Simulation summary

splitting of surface-bound BO into adsorbed boron and oxygen atoms on Ni/Si-terminated NiSi(111); rev-vdW-DF2 (remark: this method missed its lab check; the barrier may be too low, as DFT didn't follow the whole path); energy barrier for the surface reaction from the adsorbed initial state: 1.37 eV
AlI3(ads) → AlI2(ads) + I(ads) on the Mo(111) surface; rev-vdW-DF2 (remark: this method missed its lab check; it probably has a faster way to split); energy barrier for the surface reaction from the adsorbed initial state: 0.06 eV; Ea,app (from the gas-phase reactant): -4.58 eV
CH3CH(ads) → CH2CH(ads) + H(ads) on the Ir(211) surface; RPBE//rev-vdW-DF2; energy barrier for the surface reaction from the adsorbed initial state: 0.40 eV
elementary step cyclo[C(CH)CCCHCH]* ⟶ CHC(C)CHCHC* on the Si-terminated (111) facet of NiSi2; r2SCAN+rVV10//rev-vdW-DF2 (remark: the same calculation in rev-vdW-DF2 missed its lab check; the saddle has no imaginary mode on a rigid slab); energy barrier for the surface reaction from the adsorbed initial state: 1.91 eV
decomposition of adsorbed SiClCH3 to adsorbed CH3 and adsorbed SiCl on the Ru(0001) surface; optB88-vdW//rev-vdW-DF2 (remark: the same calculation in rev-vdW-DF2 missed its lab check); energy barrier for the surface reaction from the adsorbed initial state: 0.73 eV
the reaction PF* → F* + P* on Si-terminated CoSi2(111); optB88-vdW//rev-vdW-DF2 (remark: the same calculation in rev-vdW-DF2 missed its lab check); energy barrier for the surface reaction from the adsorbed initial state: 0.33 eV
the reaction CH3CH* → CH3* + CH* on Si-terminated IrSi(011) (axes b < a < c); RPBE//rev-vdW-DF2; energy barrier for the surface reaction from the adsorbed initial state: 1.91 eV
the reaction C2H6* → 2 CH3* on Al/Co-terminated CoAl(110); r2SCAN+rVV10//rev-vdW-DF2 (remark: the same calculation in rev-vdW-DF2 missed its lab check; only an estimate, as no saddle converged; the slab's lower magnetic state isn't used); energy barrier for the surface reaction from the adsorbed initial state: 2.37 eV; Ea,app (from the gas-phase reactant): 2.12 eV
Al(C2H5)Cl2(a) → AlCl2(a) + C2H5(a), θ-CuAl2(001), Al termination; RPBE//rev-vdW-DF2; energy barrier for the surface reaction from the adsorbed initial state: 0.78 eV; Ea,app (from the gas-phase reactant): -0.06 eV
surface step HCO(ads) → CH(ads) + O(ads) on CsCl-structured RuSi(110) with mixed Ru/Si termination; RPBE//rev-vdW-DF2; energy barrier for the surface reaction from the adsorbed initial state: 1.26 eV
AlH2(CH3)* → AlH2* + CH3* on Al-terminated Al3Ti(110); r2SCAN+rVV10//rev-vdW-DF2 (remark: the same calculation in rev-vdW-DF2 missed its lab check; the top lies below the separated reactants or products); energy barrier for the surface reaction from the adsorbed initial state: 0.57 eV; Ea,app (from the gas-phase reactant): -1.64 eV
SiH2I2* → SiHI2* + H* on the Si-terminated tetragonal WSi2(112) surface; rev-vdW-DF2 (remark: this method missed its lab check); energy barrier for the surface reaction from the adsorbed initial state: 0.18 eV; Ea,app (from the gas-phase reactant): -0.45 eV
the reaction Ta(CH3)Cl* → Ta(CH3)* + Cl* on Al-terminated Al3Ta(110); optB88-vdW//rev-vdW-DF2 (remark: the same calculation in rev-vdW-DF2 missed its lab check); energy barrier for the surface reaction from the adsorbed initial state: 0.78 eV
reaction H2* → 2 H* on Si-terminated C54-TiSi2(111) precovered with 8.8 Si per nm², 1.36 nm² surface supercell; optB88-vdW//rev-vdW-DF2 (remark: the same calculation in rev-vdW-DF2 missed its lab check on clean surfaces' barriers; DFT didn't follow the whole path); energy barrier for the surface reaction from the adsorbed initial state: 0.87 eV; reverse activation energy relative to the separately adsorbed products: 1.19 eV; Ea,app (from the gas-phase reactant): 0.80 eV
Al(CH3)F(ads) → Al(CH3)(ads) + F(ads) on the Rh(111) surface; rev-vdW-DF2 (remark: this method missed its lab check); energy barrier for the surface reaction from the adsorbed initial state: 1.46 eV
dissociation of CH3N* into CH3* and N* on the Si-terminated HfSi(210) surface (lattice parameters b < c < a); rev-vdW-DF2 (remark: this method missed its lab check); energy barrier for the surface reaction from the adsorbed initial state: 1.67 eV
reaction Al(dmap)* → Al* + dmap* on Ni(111), dmap: 1-dimethylamino-2-propoxide; RPBE//rev-vdW-DF2 (remark: DFT didn't follow the whole path); energy barrier for the surface reaction from the adsorbed initial state: 2.72 eV
WO2I2(ads) → WOI2(ads) + O(ads) on the W(110) surface; RPBE//rev-vdW-DF2; energy barrier for the surface reaction from the adsorbed initial state: 0.81 eV; Ea,app (from the gas-phase reactant): -2.68 eV
reaction AlH2(iPr-amd)* → AlH2* + iPr-amd* on Al/Ni-terminated NiAl(110), iPr-amd: N,N'-diisopropylacetamidinate; RPBE//rev-vdW-DF2 (remark: a much lower path may exist; further bonds break past the saddle); energy barrier for the surface reaction from the adsorbed initial state: 3.51 eV; Ea,app (from the gas-phase reactant): 2.40 eV
dissociation of CH3NH* into CH2NH* and H* on N-terminated ε-TaN(10-11); r2SCAN+rVV10//rev-vdW-DF2 (remark: the same calculation in rev-vdW-DF2 missed its lab check); energy barrier for the surface reaction from the adsorbed initial state: 0.99 eV
SiH2* dissociation to SiH* + H* on Si-terminated RhSi(011), a MnP-type structure indexed with b < a < c; optB88-vdW//rev-vdW-DF2 (remark: the same calculation in rev-vdW-DF2 missed its lab check; the saddle has no imaginary mode on a rigid slab); energy barrier for the surface reaction from the adsorbed initial state: 0.52 eV
loss of one N atom from adsorbed CH3N to the surface, forming CH3* and N*, on Si-terminated TaSi2(10-12); RPBE//rev-vdW-DF2 (remark: the surface itself rearranges); energy barrier for the surface reaction from the adsorbed initial state: 1.76 eV
the reaction SiHCH3* → CH3* + SiH* on Si-terminated TiSi(210) (axes b < c < a); optB88-vdW//rev-vdW-DF2 (remark: the same calculation in rev-vdW-DF2 missed its lab check); energy barrier for the surface reaction from the adsorbed initial state: 1.24 eV
scission of surface-bound CCN into surface-bound CN and a carbon adatom on the Si termination of NbSi2(10-12); r2SCAN+rVV10//rev-vdW-DF2 (remark: the same calculation in rev-vdW-DF2 missed its lab check; the surface itself rearranges); energy barrier for the surface reaction from the adsorbed initial state: 1.62 eV